Computed values

crystal & space group & theory & density ρ [g cm⁻³] & decomposition energy (negative if stable) [meV atom⁻¹] & cohesive energy (E_coh) [eV per atom] \\
\hline
CrNaTe₂ & Fd-3m & r2SCAN+rVV10 & 5.38 & 32 & 3.19 \\